Calculations on gallium substituting for germanium in Mg2Ir5B2Ge (P4/mbm) (1 in 4) with PBEsol yield a density of states within about 0.4 eV of the Fermi energy of 0.180 states/eV per atom. With PBEsol, we obtain for oxygen substituting for nitrogen (next to 1 Y and 5 Zr) in YZr2N3 (I4/mmm) (1 in 15) a density of states within about 0.4 eV of the Fermi energy of 0.266 states/eV per atom. Calculations on Ag substituting for Rh in IrRhIn2 (P4/mmm) (1 in 8) with r2SCAN yield a density of states within about 0.4 eV of the Fermi energy of 0.423 states/eV per atom. With TM, we obtain for neutral magnesium on the zirconium site (12-fold site) in MgZr6Bi2 (P31m) (27-atom cell) a density of states within about 0.4 eV of the Fermi energy of 0.814 states/eV per atom. Calculations on manganese substituting for tin in IrSn2 (Fm-3m) (1 in 16) with HSE06 yield a density of states within about 0.4 eV of the Fermi energy of 0.386 states/eV per atom, a spin polarisation near the Fermi level of 5.03 %, a total magnetic moment per cell of 3.962 μB and a maximum spin magnetic moment on a single atom of 4.455 μB. Calculations on gold substituting for copper in Pd3CuGa2 (P4/mmm) (1 in 4) with HISS yield a density of states within about 0.4 eV of the Fermi energy of 0.272 states/eV per atom. With LDA, we obtain for Ti6Al2P (P-62m) a density of states within about 0.4 eV of the Fermi energy of 0.982 states/eV per atom. Calculations on silver substituting for platinum (next to 3 Ca, 4 Pt, 3 Sn and 1 Y) in CaYPt4Sn2 (P-6m2) (1 in 16) with AM05 yield a density of states within about 0.4 eV of the Fermi energy of 0.474 states/eV per atom. With LDA, we obtain for Na2MnSnO4 (P2/m) a density of states within about 0.4 eV of the Fermi energy of 0.155 states/eV per atom, a spin polarisation near the Fermi level of 81.82 % and a maximum spin magnetic moment on a single atom of 4.676 μB. Calculations on Nb2PdS6 (C2/m) with HSE06+D3(BJ) yield a density of states within about 0.4 eV of the Fermi energy of 0.082 states/eV per atom. With HSEsol, we obtain for W2Cr4GeSi (P4/mmm) a density of states within about 0.4 eV of the Fermi energy of 0.374 states/eV per atom, a spin polarisation near the Fermi level of -22.71 % and a maximum spin magnetic moment on a single atom of 1.637 μB. With PBEsol, we obtain for zirconium substituting for tungsten in Nb5WC3 (P3m1) (1 in 4) a density of states within about 0.4 eV of the Fermi energy of 0.483 states/eV per atom.